Simulation summary

Compound	Space group	Method	Remark	Enthalpy of formation [eV per atom]
rhombohedral In₃ScS₆	R3̄	vdW-DF-cx	doubtful: it includes the strain energy of another functional's geometry	-1.13
hexagonal LuSeH	P6̄m2	WC	-	-1.43
cubic RuCr₂	Fd3̄m	DFT-LDA	doubtful: it includes the strain energy of another functional's geometry	0.05
rhombohedral SnLa₂MgO₆	R3̄	MACE-MPA-0 (machine-learned potential)	-	-2.95
cubic Pt₇Cr	Fm3̄m	DFT-LDA	doubtful: it includes the strain energy of another functional's geometry	-0.04
tetragonal WMoB	P4/mbm	BLYP	-	-0.23
rhombohedral In₂CoSiO₆	R3	DFT (PBEsol)	-	-1.73
WMoRu5Ir	C2	HSE06 hybrid DFT	doubtful: it includes the strain energy of another functional's geometry	-0.18
monoclinic Sn₃SSeTe	Cm	r2SCAN meta-GGA	-	-0.35
yttrium gallium garnet (Y₃Ga₅O₁₂)	-	DFT-LDA	doubtful: it includes the strain energy of another functional's geometry	-3.04
rhombohedral ZnCu₂PdY₄	R3̄m	r2SCAN meta-GGA	-	-0.45
Ni2IrPtCu2Al2	P-4m2	HSE06 hybrid DFT	doubtful: it includes the strain energy of another functional's geometry	-0.44
triclinic Cd₆SnZn₃S₂Te₈	P1	HSE06 hybrid DFT	-	-0.54
tetragonal Al₄NiLa₂Ge₂	I4/mmm	DFT (PBEsol)	-	-0.65
tetragonal Al₅Ni₃Pt₂	P4/mmm	DFT (PBEsol)	-	-0.79
monoclinic Sn₂PtTiS₈	P2/m	BEEF-vdW	doubtful: it includes the strain energy of another functional's geometry	-0.59
rhombohedral MgGe₂	R3̄m	r2SCAN meta-GGA	-	-0.05
orthorhombic Sn₆Pt₂SrBa	Amm2	WC	doubtful: it includes the strain energy of another functional's geometry	-0.69
TaIrCo4	F-43m	MACE-MPA-0 (machine-learned potential)	-	-0.19
orthorhombic MoWTe₄	Cmm2	r2SCAN+rVV10	-	-0.18
Pd2SnS6	C2/m	rev-vdW-DF2	-	-0.40
monoclinic SnCdCs₂TeSe₃	Cm	DFT (PBEsol)	-	-0.78
trigonal Mo₂VTiN₄	P3m1	DFT-LDA	doubtful: it includes the strain energy of another functional's geometry	-1.24
orthorhombic Hg₄CdS₂Se₃	Imm2	HSE06 hybrid DFT	-	-0.38
orthorhombic IrZrSi	Pnma	rev-vdW-DF2	doubtful: it includes the strain energy of another functional's geometry	-1.09
monoclinic Sc₄STe₅	C2/m	HSE06 hybrid DFT	-	-1.47
rhombohedral Ga₂Au₂LaMg₂	R3̄m	SCAN+rVV10	-	-0.80
monoclinic NiPdTi₂Si₄	Pm	PET-OMat-S (machine-learned potential)	-	-0.51
FePt4Pd4	I4/mmm	SOGGA	doubtful: it includes the strain energy of another functional's geometry	-0.10
monoclinic Ti₂HfSi₃	C2	PET-OMat-S (machine-learned potential)	-	-0.76
rhombohedral Zn₂Hg₃Mg₂S₇	R3m	r2SCAN meta-GGA	-	-0.81
rhombohedral Sn₄Pd₃	R3̄m	r2SCAN meta-GGA	-	-0.42